Formula; Symmetry; System; Theory; Result; observed
XeF₂; I4/mmm; -; HSE06+D3(BJ); calculated lowest direct bandgap 4.448 eV; -
KAlSiO4; I-4; -0.5% biaxial strain in the (001) plane; HSE; "calculated lowest direct bandgap 6.434 eV; median optical transition energy 15.31 eV; energy relative to the unstrained structure 0.345 meV per atom; average of the two in-plane principal stresses (tension taken as positive) -0.506 GPa"; -
21H-SiC; P3m1; +1% biaxial strain in the (0001) plane; HSE; "calculated lowest direct bandgap 3.690 eV; energy relative to the unstrained structure 3.958 meV per atom; average of the two in-plane principal stresses (tension taken as positive) 6.047 GPa"; unstrained SiC (cubic, F-43m): smallest direct gap = 6.0 eV (300 K)
AlLaP₂O₆; R3̄m; pressure: 5 GPa; GW (G0W0@HSE06); calculated lowest direct bandgap 5.266 eV; -